Relaxed structures from a DFT study of acetylacetone (enol) adsorbed on α-cristobalite SiO2(101) with 4.9 NH2 per nm²

They can include metastable forms and reference structures, such as a clean host or a free molecule. Learned potentials proposed many of the starting structures, and made any amorphous part.

A slab (C5H32N8O58Si32), relaxed in r2SCAN+rVV10 with the first 40 atoms held:
135
Lattice="12.8567 0 0 -2.0524 12.6918 0 0 0 30" pbc="T T F"
H 7.08 2.814 5
H 3.353 5.987 5
H -0.375 9.16 5
H 8.755 12.333 5
H 1.73 0.184 5.474
H 10.859 3.357 5.474
H 7.132 6.53 5.474
H 3.405 9.703 5.474
O 5.86 1.102 6.332
O 2.133 4.275 6.332
O 11.262 7.448 6.332
O 7.535 10.621 6.332
Si 6.589 2.542 6.355
Si 2.862 5.715 6.355
Si -0.866 8.888 6.355
Si 8.264 12.061 6.355
Si 2.254 0.294 6.843
O 9.267 0.518 6.773
Si 11.383 3.467 6.843
O 5.539 3.691 6.773
Si 7.656 6.64 6.843
O 1.812 6.864 6.773
Si 3.929 9.813 6.843
O 10.941 10.037 6.773
O 0 2.816 6.898
O 9.129 5.989 6.898
O 5.402 9.162 6.898
O 1.675 12.335 6.898
Si 5.232 0.017 7.345
O 2.383 1.84 7.29
Si 1.505 3.19 7.345
O 11.512 5.013 7.29
Si 10.634 6.363 7.345
O 7.785 8.186 7.29
Si 6.907 9.536 7.345
O 4.058 11.358 7.29
O 7.806 2.577 7.414
O 4.078 5.75 7.414
O 0.351 8.923 7.414
O 9.48 12.096 7.414
Si 9.104 1.719 7.849
O 10.409 2.673 7.865
Si 5.376 4.891 7.854
O 6.68 5.846 7.865
Si 1.648 8.065 7.85
O 2.953 9.018 7.866
Si 10.778 11.238 7.851
O -0.773 12.191 7.865
O 5.287 0.643 8.825
O 1.532 3.833 8.822
O 10.67 7.005 8.821
O 6.918 10.176 8.828
O 8.904 1.147 9.345
O 5.184 4.322 9.355
O 1.435 7.502 9.351
O 10.578 10.674 9.353
Si 4.665 0.434 10.291
O 0.167 2.179 10.333
Si 0.932 3.603 10.296
O 9.278 5.365 10.323
Si 10.063 6.779 10.293
O 5.53 8.539 10.33
Si 6.322 9.95 10.308
O 1.837 11.707 10.345
O 3.644 1.652 10.573
O -0.097 4.796 10.646
O 9.045 7.983 10.632
O 5.317 11.155 10.694
Si 9.473 1.335 10.847
Si 5.745 4.496 10.866
Si 2.009 7.67 10.854
Si -1.715 10.845 10.861
O 10.943 0.681 10.978
O 7.218 3.855 11.006
O 3.479 7.02 10.965
O -0.241 10.202 10.987
O 9.597 2.891 11.264
O 5.857 6.054 11.286
O 2.124 9.223 11.298
O -1.603 12.398 11.3
O 5.847 0.482 11.392
Si 12.461 1.086 11.387
O 2.138 3.637 11.373
Si 8.746 4.265 11.387
O 11.265 6.805 11.374
Si 4.999 7.424 11.382
O 7.532 9.967 11.382
Si 1.28 10.605 11.392
Si 3.438 2.744 11.756
Si -0.292 5.93 11.793
Si 8.839 9.102 11.792
Si 5.105 12.318 11.816
O 8.473 0.569 11.862
O 4.739 3.709 11.872
O 1.019 6.883 11.873
O 10.146 10.061 11.872
N 8.997 4.905 12.947
N -0.186 1.744 12.951
N 5.202 8.042 12.956
N 1.492 11.253 12.96
H -0.363 2.738 13.071
H 8.799 5.893 13.084
H 1.325 12.251 13.074
N 3.165 1.935 13.233
H 4.728 8.91 13.17
N -0.538 5.189 13.312
N 8.585 8.358 13.305
N 4.802 11.753 13.393
H 2.185 1.841 13.484
H 11.337 5.046 13.537
H 7.613 8.249 13.574
H 3.861 11.411 13.556
H 12.28 1.233 13.73
H 8.643 4.372 13.73
H 5.117 7.373 13.717
H 1.089 10.748 13.736
H 2.808 5.288 13.797
H 5.498 11.2 13.868
H 3.73 2.202 14.024
H -0.041 5.565 14.105
H 9.165 8.612 14.088
O 5.347 5.674 14.749
H 6.542 4.803 14.925
C 3.007 5.298 14.875
H 6.682 1.198 15.02
C 4.43 4.883 15.09
O 7.011 3.915 15.173
H 2.862 6.323 15.218
H 2.299 4.629 15.361
C 6.037 3.134 15.584
C 4.738 3.595 15.614
C 6.44 1.752 15.935
H 3.951 2.95 15.976
H 5.64 1.226 16.453
H 7.338 1.768 16.553

A slab (C5H32N8O58Si32), relaxed in r2SCAN+rVV10 with the first 40 atoms held:
135
Lattice="12.8567 0 0 -2.0524 12.6918 0 0 0 30" pbc="T T F"
H 7.08 2.814 5
H 3.353 5.987 5
H -0.375 9.16 5
H 8.755 12.333 5
H 1.73 0.184 5.474
H 10.859 3.357 5.474
H 7.132 6.53 5.474
H 3.405 9.703 5.474
O 5.86 1.102 6.332
O 2.133 4.275 6.332
O 11.262 7.448 6.332
O 7.535 10.621 6.332
Si 6.589 2.542 6.355
Si 2.862 5.715 6.355
Si -0.866 8.888 6.355
Si 8.264 12.061 6.355
Si 2.254 0.294 6.843
O 9.267 0.518 6.773
Si 11.383 3.467 6.843
O 5.539 3.691 6.773
Si 7.656 6.64 6.843
O 1.812 6.864 6.773
Si 3.929 9.813 6.843
O 10.941 10.037 6.773
O 0 2.816 6.898
O 9.129 5.989 6.898
O 5.402 9.162 6.898
O 1.675 12.335 6.898
Si 5.232 0.017 7.345
O 2.383 1.84 7.29
Si 1.505 3.19 7.345
O 11.512 5.013 7.29
Si 10.634 6.363 7.345
O 7.785 8.186 7.29
Si 6.907 9.536 7.345
O 4.058 11.358 7.29
O 7.806 2.577 7.414
O 4.078 5.75 7.414
O 0.351 8.923 7.414
O 9.48 12.096 7.414
Si 10.778 11.239 7.848
Si 9.104 1.718 7.854
O 10.407 2.674 7.865
Si 5.375 4.892 7.85
O 6.68 5.845 7.866
Si 1.649 8.065 7.851
O 2.954 9.018 7.865
O -0.774 12.192 7.865
O 5.261 0.659 8.822
O 1.542 3.833 8.82
O 10.645 7 8.829
O 6.962 10.162 8.825
O 10.579 10.665 9.344
O 8.913 1.145 9.354
O 5.162 4.329 9.351
O 1.449 7.501 9.353
Si 4.661 0.429 10.296
O 0.147 2.194 10.32
Si 0.934 3.607 10.292
O 9.255 5.369 10.339
Si 10.051 6.778 10.311
O 5.569 8.533 10.345
Si 6.342 9.953 10.291
O 1.843 11.697 10.332
O 3.631 1.622 10.646
O -0.083 4.811 10.632
O 5.318 11.169 10.574
O 9.049 7.987 10.692
Si -1.706 10.854 10.846
Si 9.476 1.321 10.863
Si 5.737 4.496 10.854
Si 2.014 7.672 10.86
O 10.948 0.68 11.005
O 7.207 3.847 10.964
O 3.489 7.029 10.984
O -0.238 10.198 10.976
O 9.588 2.881 11.278
O 5.852 6.049 11.3
O 2.126 9.225 11.3
O -1.579 12.411 11.259
O 5.865 0.462 11.375
Si 12.476 1.092 11.384
O 2.136 3.631 11.373
Si 8.727 4.247 11.384
O 11.26 6.794 11.385
Si 5.009 7.432 11.392
O 7.524 10.003 11.392
Si 1.28 10.604 11.387
Si 3.435 2.756 11.793
Si -0.288 5.929 11.793
Si 8.834 9.148 11.816
Si 5.114 12.262 11.757
O 8.469 0.536 11.87
O 4.747 3.709 11.872
O 1.019 6.888 11.872
O 10.15 10.093 11.863
N -0.125 1.73 12.944
N 8.931 4.849 12.966
N 5.219 8.079 12.96
N 1.489 11.263 12.95
H -0.33 2.716 13.086
H 5.05 9.077 13.074
H 1.312 12.257 13.07
H 8.443 5.704 13.198
N 4.846 11.457 13.235
N 3.19 2.016 13.312
N -0.539 5.186 13.306
N 8.53 8.58 13.391
H 2.209 1.873 13.537
H 7.588 8.238 13.549
H 3.868 11.367 13.497
H 11.348 5.075 13.579
H 12.392 1.189 13.727
H 8.866 4.166 13.715
H 4.815 7.573 13.735
H 1.098 10.752 13.729
H 6.588 2.054 13.794
H 9.223 8.015 13.858
H 5.424 11.71 14.021
H 3.688 2.391 14.105
H 0.046 5.434 14.087
O 9.136 2.455 14.732
H 10.324 1.588 14.918
C 6.795 2.084 14.869
H 8.4 10.67 15.033
C 8.217 1.668 15.082
O 10.797 0.702 15.174
H 6.656 3.116 15.193
H 6.088 1.427 15.373
C 8.525 0.382 15.614
C 7.773 12.614 15.588
C 8.176 11.234 15.947
H 5.686 12.432 15.981
H 7.384 10.716 16.483
H 9.086 11.254 16.549

A slab (C5H32N8O58Si32), relaxed in r2SCAN+rVV10 with the first 40 atoms held:
135
Lattice="12.8567 0 0 -2.0524 12.6918 0 0 0 30" pbc="T T F"
H 7.08 2.814 5
H 3.353 5.987 5
H -0.375 9.16 5
H 8.755 12.333 5
H 1.73 0.184 5.474
H 10.859 3.357 5.474
H 7.132 6.53 5.474
H 3.405 9.703 5.474
O 5.86 1.102 6.332
O 2.133 4.275 6.332
O 11.262 7.448 6.332
O 7.535 10.621 6.332
Si 6.589 2.542 6.355
Si 2.862 5.715 6.355
Si -0.866 8.888 6.355
Si 8.264 12.061 6.355
Si 2.254 0.294 6.843
O 9.267 0.518 6.773
Si 11.383 3.467 6.843
O 5.539 3.691 6.773
Si 7.656 6.64 6.843
O 1.812 6.864 6.773
Si 3.929 9.813 6.843
O 10.941 10.037 6.773
O 0 2.816 6.898
O 9.129 5.989 6.898
O 5.402 9.162 6.898
O 1.675 12.335 6.898
Si 5.232 0.017 7.345
O 2.383 1.84 7.29
Si 1.505 3.19 7.345
O 11.512 5.013 7.29
Si 10.634 6.363 7.345
O 7.785 8.186 7.29
Si 6.907 9.536 7.345
O 4.058 11.358 7.29
O 7.806 2.577 7.414
O 4.078 5.75 7.414
O 0.351 8.923 7.414
O 9.48 12.096 7.414
Si 5.376 4.893 7.848
Si 9.104 1.719 7.852
O 10.409 2.673 7.866
O 6.681 5.846 7.865
Si 1.649 8.064 7.854
O 2.953 9.019 7.865
Si 10.777 11.238 7.851
O -0.774 12.191 7.866
O 5.244 0.655 8.829
O 1.56 3.817 8.825
O 10.662 7.007 8.822
O 6.943 10.178 8.821
O 5.176 4.318 9.344
O 8.904 1.154 9.353
O 1.458 7.491 9.354
O 10.565 10.675 9.351
Si 4.65 0.43 10.31
O 0.167 2.185 10.345
Si 0.94 3.606 10.291
O 9.301 5.35 10.333
Si 10.064 6.775 10.296
O 5.552 8.538 10.323
Si 6.337 9.951 10.293
O 1.804 11.711 10.334
O -0.085 4.821 10.575
O 9.033 7.966 10.648
O 5.319 11.155 10.633
O 3.645 1.636 10.693
Si 5.749 4.505 10.845
Si 9.469 1.325 10.86
Si 2.021 7.665 10.863
Si -1.717 10.841 10.854
O 10.944 0.682 10.985
O 7.218 3.852 10.974
O 3.495 7.025 11.004
O -0.246 10.193 10.964
O 9.582 2.878 11.3
O 5.875 6.062 11.261
O 2.134 9.224 11.279
O -1.602 12.394 11.301
O 5.859 0.447 11.384
Si 12.464 1.085 11.392
O 2.123 3.655 11.391
Si 8.736 4.257 11.386
O 11.27 6.811 11.372
Si 5.022 7.435 11.385
O 7.541 9.978 11.373
Si 1.275 10.592 11.382
Si 3.432 2.799 11.815
Si -0.288 5.915 11.757
Si 8.839 9.102 11.793
Si 5.115 12.274 11.793
O 8.474 0.541 11.872
O 4.75 3.74 11.861
O 1.015 6.879 11.87
O 10.152 10.053 11.872
N 8.944 4.915 12.95
N 5.279 8.07 12.947
N -0.183 1.734 12.959
N 1.482 11.196 12.962
H -0.348 2.732 13.073
H 8.768 5.909 13.07
H 5.07 9.054 13.093
N -0.56 5.109 13.234
H 0.998 12.053 13.195
N 8.594 8.363 13.313
N 4.864 11.531 13.307
N 3.127 2.232 13.391
H 2.185 1.888 13.548
H 11.316 5.014 13.485
H 7.613 8.217 13.537
H 3.893 11.419 13.579
H 12.268 1.229 13.734
H 8.553 4.404 13.729
H 4.943 7.523 13.728
H 1.419 10.514 13.712
H -0.895 8.379 13.808
H 3.821 1.673 13.862
H 0.003 5.38 14.025
H 9.088 8.743 14.106
H 5.446 11.784 14.088
O 1.686 8.792 14.714
H 2.863 7.897 14.887
C -0.66 8.462 14.875
H 2.941 4.294 15.019
O 3.318 7.004 15.14
C 0.757 8.023 15.075
H -0.769 9.512 15.147
H 11.488 7.848 15.429
C 2.335 6.246 15.569
C 1.045 6.733 15.607
C 2.714 4.861 15.931
H 0.249 6.108 15.985
H 1.909 4.353 16.458
H 3.618 4.866 16.542

A slab (C5H32N8O58Si32), relaxed in r2SCAN+rVV10 with the first 40 atoms held:
135
Lattice="12.8567 0 0 -2.0524 12.6918 0 0 0 30" pbc="T T F"
H 7.08 2.814 5
H 3.353 5.987 5
H -0.375 9.16 5
H 8.755 12.333 5
H 1.73 0.184 5.474
H 10.859 3.357 5.474
H 7.132 6.53 5.474
H 3.405 9.703 5.474
O 5.86 1.102 6.332
O 2.133 4.275 6.332
O 11.262 7.448 6.332
O 7.535 10.621 6.332
Si 6.589 2.542 6.355
Si 2.862 5.715 6.355
Si -0.866 8.888 6.355
Si 8.264 12.061 6.355
Si 2.254 0.294 6.843
O 9.267 0.518 6.773
Si 11.383 3.467 6.843
O 5.539 3.691 6.773
Si 7.656 6.64 6.843
O 1.812 6.864 6.773
Si 3.929 9.813 6.843
O 10.941 10.037 6.773
O 0 2.816 6.898
O 9.129 5.989 6.898
O 5.402 9.162 6.898
O 1.675 12.335 6.898
Si 5.232 0.017 7.345
O 2.383 1.84 7.29
Si 1.505 3.19 7.345
O 11.512 5.013 7.29
Si 10.634 6.363 7.345
O 7.785 8.186 7.29
Si 6.907 9.536 7.345
O 4.058 11.358 7.29
O 7.806 2.577 7.414
O 4.078 5.75 7.414
O 0.351 8.923 7.414
O 9.48 12.096 7.414
Si 9.104 1.719 7.852
O 10.409 2.672 7.866
Si 5.376 4.893 7.851
O 6.681 5.846 7.866
Si 1.648 8.065 7.851
O 2.953 9.018 7.866
Si 10.778 11.238 7.852
O -0.774 12.191 7.865
O 5.272 0.65 8.825
O 1.54 3.825 8.826
O 10.67 7.001 8.822
O 6.937 10.181 8.822
O 8.899 1.153 9.352
O 5.175 4.329 9.355
O 1.439 7.499 9.35
O 10.573 10.673 9.352
Si 4.667 0.419 10.296
O 0.166 2.168 10.33
Si 0.937 3.59 10.298
O 9.292 5.343 10.318
Si 10.066 6.764 10.294
O 5.563 8.51 10.299
Si 6.339 9.931 10.294
O 1.835 11.693 10.33
O 3.648 1.624 10.632
O -0.088 4.787 10.645
O 9.042 7.963 10.636
O 5.306 11.119 10.661
Si 9.465 1.323 10.859
Si 5.741 4.496 10.861
Si 2.008 7.666 10.855
Si -1.721 10.838 10.861
O 10.939 0.68 10.981
O 7.214 3.856 10.993
O 3.483 7.025 10.966
O -0.245 10.197 10.979
O 9.572 2.874 11.304
O 5.841 6.046 11.316
O 2.119 9.219 11.3
O -1.61 12.389 11.307
O 5.865 0.442 11.382
Si 12.459 1.081 11.39
O 2.137 3.614 11.382
Si 8.739 4.262 11.392
O 11.267 6.789 11.375
Si 5.003 7.432 11.371
O 7.537 9.954 11.376
Si 1.275 10.599 11.384
Si 3.44 2.744 11.79
Si -0.288 5.919 11.795
Si 8.841 9.084 11.798
Si 5.116 12.263 11.798
O 8.475 0.528 11.868
O 4.75 3.7 11.873
O 1.021 6.875 11.869
O 10.146 10.046 11.871
N 8.964 4.935 12.939
N 5.218 8.115 12.917
N 1.488 11.258 12.948
N -0.185 1.743 12.951
H 4.998 9.098 13.049
H -0.375 2.735 13.072
H 8.798 5.933 13.052
H 1.28 12.247 13.065
N 3.175 1.997 13.299
N -0.541 5.178 13.311
N 8.581 8.334 13.302
N 4.864 11.542 13.329
H 7.606 8.2 13.545
H 2.204 1.912 13.579
H 11.337 5.074 13.564
H 3.884 11.437 13.575
H 12.301 1.226 13.735
H 4.967 7.574 13.731
H 1.11 10.738 13.727
H 8.623 4.45 13.757
H 3.782 2.187 14.079
H 0.005 5.494 14.097
H 9.123 8.581 14.114
H 5.393 11.907 14.106
H 5.753 3.892 14.2
C 5.501 4.139 15.237
H 4.425 4.288 15.302
H 5.833 9.555 15.394
C 6.241 5.358 15.643
O 7.547 5.223 15.707
H 5.804 3.296 15.862
C 5.647 6.569 15.916
H 4.57 6.656 15.878
H 7.891 6.167 15.958
C 6.459 7.707 16.206
O 7.708 7.611 16.278
C 5.823 9.054 16.368
H 4.787 8.981 16.699
H 6.405 9.658 17.061
